## amorphous Ga-Zn oxide (Ga:Zn = 5:1), O atom (neighbours Ga at 1.85 Å (which has 4 O), Ga at 1.88 Å (4 O), Ga at 1.93 Å (4 O); 2.43 Å from the defect) at an O vacancy (charge +2; the missing O was bonded to 3 Ga; nearest metals Ga at 2.0 Å, Ga at 2.1 Å, Ga at 2.7 Å, Ga at 2.7 Å and Zn at 3.2 Å), 1 eV broadening, energy scale calibrated to ZnO's measured peak
r2SCAN with a full core hole results
remark: not checked against measurements; a learned potential made the glass
oxygen K-edge photoabsorption cross section at peak 1 of 2: 1.35 Mb
peak absorption cross section at the oxygen K edge (2nd peak out of 2): 0.94 Mb

## gaseous InCl(PH3), name: chloro(phosphine)indium
binary-encounter-Bethe (BEB) theory on G0W0 levels//ωB97X-D3(BJ) results
remark: not checked against measurements
total electron-impact ionization cross section at 10 eV: 0.225 Å²
total electron-impact ionization cross section at 12 eV: 1.30 Å²
total electron-impact ionization cross section at 15 eV: 3.42 Å²
total electron-impact ionization cross section at 20 eV: 6.71 Å²
total electron-impact ionization cross section at 30 eV: 10.7 Å²
total electron-impact ionization cross section at 50 eV: 13.4 Å²

## amorphous 1:3:6 indium-gallium-zinc oxide, O atom (bonded to 2 Ga and 2 Zn; 3.55 Å from the defect) at interstitial H (charge -1; as a hydroxyl; nearest metals Ga at 2.3 Å, Zn at 2.3 Å, Zn at 2.6 Å, Zn at 2.7 Å and Zn at 2.8 Å)
DFT (r2SCAN) results
remark: not checked against measurements; a learned potential made the glass; metals trap two of the electrons, and in HSE06 such forms are almost never as stable as charge +1; without the cell's charged background, about 0.2 eV higher per unit of positive charge; with the core hole its sign may differ
O 1s BE shift (initial state only) vs. mean O BE of the defect-free film: 0.03 eV
initial-state contribution to the O 1s binding energy shift, referenced to the same atom with no defect present: 0.08 eV

## zirconium diboride (ZrB2) (P6/mmm), Ca dissolved, chemical-potential range limited by precipitation of the pure elements or by vacancies forming spontaneously, without other compounds as competing phases
PBEsol on r2SCAN geometries results
remark: the same calculation in r2SCAN missed its lab check; may not be converged with the cell's size; this route is in doubt
equilibrium activation energy Q for diffusion via Zr vacancies in the Zr-rich limit, measured from its lowest-energy site: 11.81 eV
equilibrium activation energy Q for diffusion via Zr vacancies in the B-rich limit, measured from its lowest-energy site: 8.56 eV

## amorphous porous organosilicate (SiCOH) with a 2:3 molar ratio of methyl groups to silicon (Si27C18O45H54 structural model), reaction Si-CH3 + H2S → Si-SH + CH4 of one molecule with one Si-CH3 bond, minimum encountered when sampling such bonds
rev-vdW-DF2 on r2SCAN+rVV10 geometries results
remark: the same calculation in r2SCAN+rVV10 missed its lab check on reaction energies; the glass is a bond-switching model
E(reacted glass) + E(gas-phase by-product) − E(pristine glass) − E(gas-phase reactant): -0.68 eV

## otherwise H-saturated Ge(110), reaction F* + H* → HF(g) (recombinative desorption) at two bonded surface atoms (Ge-F and Ge-H), periodic surface cell, 1.36 nm²
HSE06-D3(BJ)//r2SCAN+rVV10 with a ωB97M-V cluster correction results
remark: not checked against measurements
energy change of reaction, final state = separated products: 1.82 eV
ΔE_r to the adsorbed product state, prior to desorption: 1.45 eV
desorption energy E_des (gaseous product): 0.37 eV

## a regular Hf-O bond near the interface of amorphous HfO2 on amorphous SiO2 (model 2), 0.9 Å into the amorphous HfO2 from interface 1, total charge 0, reaction: among the atoms of Hf-O + H2, a step that breaks Hf-O and H-H and forms Hf-O, Hf-H, Hf-O and O-H
r2SCAN+rVV10 results
remark: one path at one site in one model; may include a change elsewhere in the stack; the end differs between HSE06 and r2SCAN; not checked against measurements
E_FS − E_IS: 0.44 eV

## a-SiO2-coated a-InGaZnO4, Ga atom (bonded to 4 O at 1.81 to 1.97 Å; 2.7 Å from the defect's centre; 3.0 Å into the amorphous InGaZnO4 from the interface) at an O vacancy with added Cl (charge +1; 2.5 Å into the amorphous InGaZnO4 from the interface) in a stack
PBEsol ΔSCF on HSE06 geometries results
remark: atoms' shifts narrowly missed their lab check; one small model of the interface; includes a wider rearrangement of the stack
ΔBE (Ga 2p, same atom, with defect minus without): 0.45 eV
contribution of initial-state effects to the gallium 2p XPS shift compared with the same atom without the defect: 0.51 eV
final-state term of ΔE_B(Ga 2p) relative to the same atom in the defect-free model: -0.06 eV

## amorphous 10:1:1 indium-gallium-zinc oxide, O atom (bonded to 2 In, 1 Ga and 1 Zn; to 3 In and 1 Ga without the defect; 3.86 Å from the defect) at interstitial H (charge -1; as a hydroxyl; nearest metals Zn at 2.5 Å, In at 2.6 Å, In at 2.8 Å, In at 2.9 Å and In at 3.3 Å)
HSE06 on r2SCAN geometries results
remark: such values missed their lab check; a learned potential made the glass; it may ionize in a larger cell; metals trap two of the electrons, and in HSE06 such forms are almost never as stable as charge +1
nuclear quadrupole coupling constant C_Q of ¹⁷O: 3.87 MHz

## ZB gallium arsenide, Zr_Ga, charge 0, spin 1/2, about D2 symmetry, nucleus: As with 4 Ga at 2.44 to 2.46 Å, 6.2 Å from the atom with the most spin, mean of 4 alike
hybrid DFT (HSE06) results
remark: the isotropic part lacks core polarization; in a test radical the isotropic part was over 25% off the all-electron value
smallest-magnitude principal value of the ⁷⁵As hyperfine tensor: 6.83 MHz
⁷⁵As hyperfine principal component A_2 (ordered by magnitude): 7.04 MHz
⁷⁵As principal hyperfine coupling constant of largest magnitude: 8.84 MHz

## one adsorbed hafnium atom at a step with a triangular microfacet (B type) on the (111) surface of copper
transition-state theory on RPBE with r2SCAN+rVV10's prefactor results
remark: the same calculation in r2SCAN+rVV10 missed its lab check on barriers; the adatom is metastable, as it's lower once it enters or rearranges the surface
rate constant k(25 °C) per path for hops along the step's lower edge: 7.1e+08 s⁻¹
rate constant k(100 °C) per path for hops along the step's lower edge: 3.3e+09 s⁻¹
rate constant k(250 °C) per path for hops along the step's lower edge: 1.9e+10 s⁻¹
rate constant k(400 °C) per path for hops along the step's lower edge: 5.1e+10 s⁻¹

## gas-phase reaction Rh(tfac)3 → Rh(tfac)2 + tfac, tfac: trifluoroacetylacetonato
a collision-limit estimate on ωB97M-V//PBE0-D3(BJ) results
remark: not checked against measurements
log10 k_∞ (s⁻¹), upper bound, 400 °C: -0.2

## w-AlN with 6.25% O on the anion sublattice and 2.08% compensating vacancies on the cation sublattice, (0001) film at +3% biaxial strain, Al47N45O3 cell, lowest unconstrained path found for polarization reversal in 48 formula units
DFT (PBEsol) results
remark: not checked against measurements
polarization switching barrier: 67.7 meV per formula unit

## C54 TiSi2 with Co substituted on Si sites at the (131) twin boundary, one solute atom per 0.73 nm², substituted for Si lying 3.2 Å from the boundary plane, a and c taken as the shortest and longest axes
DFT (r2SCAN) results
remark: not checked against measurements
solute binding energy relative to a substitutional site in bulk TiSi2, negative if bound: -0.39 eV

## amorphous In-Ga oxide (In:Ga = 1:1), O atom (bonded to 1 In and 2 Ga; 2.89 Å from the defect) at an O vacancy (charge +2; the missing O was bonded to 1 In and 2 Ga; nearest metals Ga at 1.8 Å, Ga at 2.3 Å, In at 2.5 Å, In at 3.1 Å and In at 3.4 Å)
HSE06 on r2SCAN geometries results
remark: such values missed their lab check; a learned potential made the glass
nuclear quadrupole coupling constant C_Q of ¹⁷O: 5.89 MHz

## amorphous Ga2O3, Ga atom (bonded to 4 O; 3.81 Å from the defect) at interstitial H (charge -1; as H on metal; nearest metals Ga at 1.6 Å, Ga at 1.8 Å, Ga at 3.3 Å, Ga at 3.3 Å and Ga at 3.4 Å)
DFT (r2SCAN) results
remark: not checked against measurements; a learned potential made the glass; usually not the lowest form at this charge; without the cell's charged background, about 0.2 eV higher per unit of positive charge; with the core hole its sign may differ
Ga 1s BE shift (initial state only) vs. mean Ga BE of the defect-free film: -0.12 eV
initial-state contribution to the Ga 1s binding energy shift, referenced to the same atom with no defect present: -0.01 eV

## gas-phase dissociative electron attachment e⁻ + Te(NHMe)(NEtMe) → Te(NHMe)⁻ + NEtMe
ωB97M-V//ωB97X-D3(BJ) results
remark: not checked against measurements
thermochemical reaction threshold ΔE(0 K): 0.20 eV

## a-Ga-Zn-O (cation ratio Ga:Zn = 1:1), Ga atom (bonded to 5 O; to 4 O without the defect; 2.67 Å from the defect) at interstitial H (charge +1; as a hydroxyl; nearest metals Ga at 2.4 Å, Zn at 2.4 Å, Ga at 2.7 Å, Ga at 2.7 Å and Zn at 2.9 Å)
DFT (r2SCAN) results
remark: not checked against measurements; a learned potential made the glass; includes a lasting rearrangement of the glass; without the cell's charged background, about 0.2 eV higher per unit of positive charge; with the core hole its sign may differ
Ga 1s BE shift (initial state only) vs. mean Ga BE of the defect-free film: 0.21 eV
initial-state contribution to the Ga 1s binding energy shift, referenced to the same atom with no defect present: 0.17 eV

## amorphous 1:3:2 indium-gallium-zinc oxide, O atom (bonded to 1 In, 1 Ga and 2 Zn; 3.81 Å from the defect) at an O vacancy (charge 0; the missing O was bonded to 1 Ga and 3 Zn; nearest metals Zn at 1.2 Å, Ga at 1.4 Å, Zn at 3.0 Å, Zn at 3.2 Å and Ga at 3.2 Å)
HSE06 on r2SCAN geometries results
remark: such values missed their lab check; a learned potential made the glass; includes a lasting rearrangement of the glass
nuclear quadrupole coupling constant C_Q of ¹⁷O: -1.85 MHz

## bimolecular gas-phase insertion step GeH2 + SiHCl3 → GeH2ClSiHCl2
CCSD(T)//ωB97X-D3(BJ) results
remark: the same calculation in ωB97M-V missed its lab check on activation energies; its basis overbinds saddles with such heavy atoms, so the barrier is probably too low
singlet TS enthalpy relative to isolated reactants (T = 298 K): 11.5 kJ/mol

## the gas-phase dissociative electron attachment e⁻ + Ti(NMe2)3(O2CH) → Ti(NMe2)2(O2CH)⁻ + NMe2
ωB97M-V//ωB97X-D3(BJ) results
remark: not checked against measurements; a ground state's spin is unsure
thermochemical reaction threshold ΔE(0 K): 2.56 eV

## diamond(100)-(2×1), with one H on each dimer atom, after adsorbing 15.8 O per nm², removal of one surface atom as C(g), 1.01 nm^2 surface supercell
RPBE//r2SCAN+rVV10 results
remark: not checked against measurements; an upper bound
removal energy at the easiest site found, with any ligands taken from the surface: 9.16 eV

## aqueous conversion of [TeO2(C2H4NO2)(OH)3]²⁻ (octahedral, singlet, ligand bound by 1 amine N) to [TeO3(C2H4NO2)(OH)]²⁻ (trigonal bipyramidal, singlet, ligand bound by 1 amine N), balanced by liquid water; ligand, in any protonation state: glycinate
LC-ωPBE-D3(BJ)/SMD//B3LYP-D4 with no outer waters results
remark: not checked against measurements
standard Gibbs energy change (ΔG°, 25 °C): -0.1 kJ/mol

## monoclinic HfO2 (P21/c), Sc on Hf's site next to interstitial Cu, charge +1, spin 1/2, about C1 symmetry, nucleus: Cu with 4 O at 1.90 to 1.93 Å, 1 Sc at 2.51 Å and 1 Hf at 2.59 Å, part of the defect and with the most spin
PBEsol on HSE06 geometries results
remark: not checked against measurements
⁶³Cu NQCC (eQV_zz/h): 9.10 MHz